Calculated properties

| Compound | Space group | System | Functional | Remark | Result |
|---|---|---|---|---|---|
| α-alumina | R-3c, No. 167 | As_{Al} defect, net magnetization 1 μB (q = -3), 0 μB (q = -4), metastable geometry for q = -4 | DD-r2SCAN | one charge is never the lowest (negative U); an unsure charge correction; such values missed their lab check | vertical photoionisation energy for electron release from charge state -4 3.52 eV; vertical emission energy for recombination of a valence band hole with the defect in charge state -4 6.63 eV |
| reaction SiCl* + H* → HCl* + Si* on Si-terminated tetragonal MoSi2(112) precovered with 14.5 O per nm² | - | surface cell area 1.24 nm² | r2SCAN+rVV10//rev-vdW-DF2 | not checked against measurements; the surface itself rearranges; the layer rearranges into a higher form than its reference, and a lower one may exist; the layer has a lower arrangement that the search missed; may include a further rebuilding of the surface | reaction energy for separately adsorbed reactants and products 1.30 eV |
| gas-phase reaction Pt(NH2)F5 + NH3 → Pt(NH2)2F4 + HF | - | - | ωB97M-V on a saddle from the learned potential OrbMol-v2 | not checked against measurements; DFT didn't confirm this saddle; strong spin-orbit coupling is left out | electronic energy of the singlet transition state relative to the separated reactants 1.0 kJ/mol |
| wz-ZnO:Na,Al with 25% Na and 25% Al as percentages of all cation sites | - | zero pressure, single Zn24Na12Al12O48 SQS realization, uniform (no nucleation or domain walls) switching through the layered hexagonal structure | DFT (LDA) | not checked against measurements | switching barrier Eb 37.6 meV per formula unit; energy of the switched state relative to the initial state, with the dopant sites unchanged -9.6 meV per formula unit; ferroelectric polarization Ps along c, half of the total reversal 2P_s 81.4 μC cm⁻² |
| the aqueous cleavage of the Ta-O bond of TaO(OH)2-OTaO(OH)2 (a cluster model of Ta2O5) by H2O2 (keeping its O-O bond) | - | 3 further explicit waters, etchant at 1 mol/L, a path on which the metal first binds the new group | ωB97M-V/SMD//B3LYP-D4 | this method missed its lab check; the metal has fewer neighbors than in many solids, so may react far more easily than its film; the metal may hold too few waters; ωB97M-V's barriers on metals are below measured ones; forms with a further bridge, which can be much lower, were left out | in vacuo electronic energy contribution to the free energy of activation at 25 °C 93.8 kJ/mol; solvation contribution to the Gibbs free energy of activation (implicit solvent, 25 °C) -13.2 kJ/mol; contribution of the zero-point energy change to the free energy of activation at 25 °C -7.4 kJ/mol; thermal enthalpy contribution to ΔG‡ at 25 °C -2.2 kJ/mol; entropy correction (-TΔS) to the Gibbs activation energy at 25 °C 3.6 kJ/mol |
| Cl-modified Cu(110) (16.7 Cl nm⁻² added to the bare surface) | - | recoil ejection of Cl from the surface, T = 0 K, cell area A = 0.72 nm², outward recoil ⊥ surface, Cl bound to 2 substrate Cu atoms, height −2.61 Å relative to the topmost atom | DFT-r2SCAN | this method missed its lab check on differences between elements' cohesive energies | neutral Cl removal energy at frozen geometry 4.48 eV |
| the reaction CCF2* → CF2* + C* on Rh(100) | - | - | harmonic transition-state theory on rev-vdW-DF2 | this method missed its lab check on barriers | log10(k1/s⁻¹), forward step, T = 200 °C 3.3; log10(k1/s⁻¹), forward step, T = 300 °C 5.1; log10(k1/s⁻¹), forward step, T = 400 °C 6.3; log10 of the reverse rate coefficient in s⁻¹ per surface site at 300 °C, for unit coverages of the reacting species -0.8 |
| slab model of the orthorhombic Pca21 Hf0.5Zr0.5O2 (111) surface (free-standing, 6 cation layers) | - | polar axis c, Hf and Zr in alternate planes, with 1 × (OH⁻ added on the positive face and H⁺ added on the negative face), doped with 2 N for O and 1 O vacancy per 45 Å² cell, dopants in the outermost cation layer at the polarization's positive face | r2SCAN+rVV10 | not checked against measurements; includes a lasting rearrangement of the host | mean Δ bond vector, doped vs undoped, cation layer 1 from the positive end of the polarization 0.39 Å; mean Δ bond vector, doped vs undoped, cation layer 2 from the positive end of the polarization 0.07 Å; mean Δ bond vector, doped vs undoped, cation layer 3 from the positive end of the polarization 0.01 Å; mean Δ bond vector, doped vs undoped, cation layer 4 from the positive end of the polarization 0.00 Å; mean Δ bond vector, doped vs undoped, cation layer 5 from the positive end of the polarization 0.00 Å; mean Δ bond vector, doped vs undoped, cation layer 6 from the positive end of the polarization 0.00 Å |